Simulation summary

r²SCAN gives LiSr2NCl2 (P-3m1) a volume of 21.2 Å3/atom.
r²SCAN predicts that LaZnGa3 (I-4m2) has a volume of 19.8 Å3/atom.